Formula & Space group & System & Method & Remark & Result \\
\hline
Ru diffusion along the coincidence interface of Rh(111) with Ta-terminated WC-type TaN(0001) & - & matched at 16:13 surface cells, rotated by 13.9°, TaN strained by 1.5% and 1.5% & r²SCAN & this method missed its lab check; an idealized interface; not relaxed in its magnetic state & activation energy in the easiest direction minus the bulk value -0.93 eV; Qgb,min − Q_bulk + E_seg -0.85 eV \\
4H-carborundum & P63mc & complex formed by a Si-on-C antisite defect and an interstitial F atom, on the quasi-cubic site of C, net spin 0 μB at charge +3 and 1 μB at charge +2 & HSE & one charge is never the lowest (negative U); such values missed their lab check & relaxation energy in charge state +3, from the equilibrium geometry of charge state +2 1.55 eV; S (q = +3, from the q = +2 geometry) 32; energy of the effective phonon mode at charge +3, 1D configuration coordinate for the +3/+2 transition 46 meV; energy of the effective phonon mode at charge +2, 1D configuration coordinate for the +3/+2 transition 38 meV \\
beta-gallium sesquioxide & - & Se substituting for O, threefold (two octahedral Ga neighbors) O site, charge +2, Se relaxed off the site, no free-carrier scattering, 1e20 defects/cm³ & PBEsol (partly with r2SCAN force constants) + T-matrix and Boltzmann transport & the same calculation in r2SCAN missed its lab check on dopants that give free carriers; the defect's scattering is probably a little low & ⟨τph-def⁻¹⟩ at 1.5 THz (IFC perturbation only) 18 ns⁻¹; ⟨τph-def⁻¹⟩ at 2 THz (IFC perturbation only) 75 ns⁻¹; ⟨τph-def⁻¹⟩ at 3 THz (IFC perturbation only) 110 ns⁻¹; ⟨τph-def⁻¹⟩ at 4 THz (IFC perturbation only) 120 ns⁻¹; ⟨τph-def⁻¹⟩ at 6 THz (IFC perturbation only) 140 ns⁻¹ \\
single Zr atom on freestanding pristine monolayer 1T-HfSe2 & - & at the transition state for passing through & r2SCAN+rVV10 & the spin state depends on the k-mesh & Hirshfeld spin moment of Zr 0.54 μB; total spin moment M_tot 0.0 μB \\
intermediate in the aqueous cleavage of the Si-H bond of Si(OSiH3)2(SiH3)-H (a cluster model of silicon's native oxide) by NH2O⁻ & - & 3 further explicit waters, etchant at 1 mol/L, associative path; at this point: adduct & B3LYP-D4/C-PCM & - & length of the Si–H bond to the leaving group 1.499 angstrom \\
reaction Si2H6* → 2 SiH3* on Si-terminated IrSi(011) (axes b < a < c) precovered with 5.1 F per nm² & - & 1.57 nm² cell & optB88-vdW//rev-vdW-DF2 & the same calculation in rev-vdW-DF2 missed its lab check on clean surfaces' barriers; any barrier to entering the layer is left out; only an estimate, as no saddle converged; further bonds break past the saddle & saddle-point energy with respect to the gaseous reactant -0.13 eV \\
reaction Cu(P(CH3)3)Cp(g) + 25/2 O3(g) → Cu(s) + P(CH3)3(g) + 5 CO2(g) + 25/2 O2(g) + 5/2 H2O(g) & - & - & r2SCAN+rVV10//rev-vdW-DF2 & this method missed its lab check, putting depositions too far uphill & electronic reaction energy ΔEr -49.07 eV; reaction free energy at 200 °C with each gas at 1 bar -53.90 eV; reaction free energy at 300 °C with each gas at 1 bar -54.95 eV; reaction free energy at 400 °C with each gas at 1 bar -55.98 eV \\
carbon & Fd-3m & complex formed by Mg on a lattice site and an interstitial H atom, net spin 1 μB at charge 0 and 0 μB at charge -1 & HSE & such energies were too low in their lab check & vertical emission energy for radiative electron capture at charge state 0 3.11 eV; optical ionization energy (vertical) for electron detrapping from charge -1 3.39 eV; vertical PL energy, valence band hole captured by the defect at q = -1 1.91 eV; Franck-Condon photoionization energy for hole release from charge 0 2.18 eV \\